Simulation summary

## PaTh3N [Pm-3m]
r2SCAN results
energy of formation: -0.57 eV per atom

## PtRhYSi2 [P4/nmm]
r2SCAN results
density: 8.79 g/cm³
cohesive energy: 6.12 eV/atom
states at Fermi level: 0.296 per eV per atom

## MoNaCs2F6 [Fm-3m]
r2SCAN+U results
remark: the magnetic order is undecided
largest atomic moment: 1.76 μB
magnetisation: 0.20 T
lead of parallel spins over the best other order: 0.0 meV per magnetic atom

## BaSb2O4 [Pbcn]
r2SCAN+rVV10 results
volume: 17.4 Å³ per atom

## Gd3HCO2 [R-3m]
r2SCAN results
density: 8.23 g/cm³
energy above competing phases: 35 meV/atom
cohesive energy: 5.98 eV/atom

## MnFeGaO4 [Cm]
r2SCAN+U results
volume: 10.9 Å³ per atom

## Bi2TiO4Cl2 [I4/mmm]
HSE06+D3 results
calculated band gap: 0.00 eV

## Li7N2Cl [R-3m]
HSE06 results
calculated least direct gap: 2.63 eV
density: 1.59 g/cm³
energy above competing phases: 1 meV/atom

## CuSe2Cl [P21]
r2SCAN+rVV10 results
volume: 24.4 Å³ per atom

## ZrTaOs2Ir2 [P4/mmm]
r2SCAN results
calculated band gap: 0.00 eV

## Al2BeSe4 [I-4]
r2SCAN+rVV10 results
net moment: 0.00 μB per atom

## Cs3Ni2I7 [Pmm2]
r2SCAN+rVV10 results
calculated band gap: 1.51 eV

## Mg3Au [Pnma]
r2SCAN results
net moment: 0.00 μB per atom

## GaNaH3 [P-3]
r2SCAN results
energy of formation: -0.14 eV per atom

## WZrCs2N4 [I-4]
PBE results
net moment: 0.00 μB per atom

## CoNi3O4 [Pm-3m]
HSE06 results
calculated least direct gap: 4.00 eV

## InBr3 (indium tribromide) [P63/mmc]
HSE06+D3 results
calculated band gap: 2.84 eV

## CsCoP [P4/nmm]
r2SCAN results
energy of formation: -0.48 eV per atom

## Na2CsSb [Fm-3m]
HSEsol results
calculated band gap: 1.24 eV

## SrCd2Ge2 [I4/mmm]
r2SCAN results
density: 6.35 g/cm³
energy above competing phases: 16 meV/atom
cohesive energy: 2.70 eV/atom
states at Fermi level: 0.40 per eV per atom
expt.: density 6.28 g/cm³ (ThCr2Si2 type, X-ray density, X-ray diffraction)

## AlBeB [F-43m]
PBE results
shear modulus: 129 GPa
Young's modulus: 297 GPa

## WTa2B5 [Cmcm]
PBE results
net moment: 0.00 μB per atom

## K [Fm-3m]
r2SCAN results
energy of formation: 0.00 eV per atom

## MoVKF6 [Pmmm]
r2SCAN+U results
density: 3.53 g/cm³
energy above competing phases: 42 meV/atom